SrNp(PO4)2 (Cmce, no. 64) by r2SCAN+U => m(Np) 2.60 μ_B
K4EuSi3O9 (Ama2, no. 40) by r2SCAN => m(Eu) 6.71 μ_B
Rb4La3PuO8 (R-3m) by r2SCAN+U => m(Pu) 4.44 μ_B
BaFeF6 (R-3m, no. 166) by r2SCAN+U => m(Fe) 3.50 μ_B
C15 UMn2 by r2SCAN => m(U) -2.50 μ_B, m(Mn) 3.00 μ_B
Cs2NaCdAs2 (Ibam, no. 72) by r2SCAN+rVV10 => m(As) 0.20 μ_B
UNiP2 (I4/mmm, no. 139) by r2SCAN => m(U) 1.86 μ_B, m(Ni) -0.47 μ_B
KYFeCl6 (C2, no. 5) by r2SCAN+U+rVV10 => m(Fe) 3.63 μ_B
NiPd4Pt (P2/m, no. 10) by r2SCAN => m(Ni) 1.22 μ_B, m(Pt) 0.36 μ_B
KEu(SO4)F (P-1) by r2SCAN => m(Eu) 6.71 μ_B
Fe2Pd8Te (C2/m, no. 12) by r2SCAN => m(Fe) 3.51 μ_B
La8CoRh2Pt (P2/m, no. 10) by r2SCAN => m(Co) 0.16 μ_B
Li2MnCl6 (P21/c) by r2SCAN+U => m(Mn) 3.17 μ_B
Cr2GeS4 (Fd-3m, no. 227) by r2SCAN => m(Cr) 2.90 μ_B, m(S) -0.11 μ_B
FeRh4Zn2In (P4/mmm) by r2SCAN => m(Fe) 3.46 μ_B, m(Rh) 0.34 μ_B
RbLiNbBr6 (P-31c, no. 163) by r2SCAN+rVV10 => m(Nb) 0.71 μ_B
MnTa2F12 (P-1) by r2SCAN+U+rVV10 => m(Mn) 4.26 μ_B
Li2CrTc3O8 (R3m, no. 160) by r2SCAN+U => m(Cr) 2.46 μ_B, m(Tc) 0.44 μ_B
Mn3Co20B6 (Fm-3m, no. 225) by r2SCAN => m(B) -0.14 μ_B
YTi2Sn (Cmcm, no. 63) by r2SCAN => m(Y) 0.13 μ_B
Y3Sc2Sb3 (P63/mcm, no. 193) by r2SCAN+rVV10 => m(Y) 0.06 μ_B, m(Sc) 0.41 μ_B
V4FeGaC2 (P-6m2, no. 187) by r2SCAN => m(Fe) 2.78 μ_B, m(C) 0.04 μ_B
LiMgPdF6 (P42nm, no. 102) by r2SCAN => m(Pd) 0.62 μ_B
CmAt2 (R3m) by r2SCAN+rVV10 => Cm magnetic moment 7.27 μ_B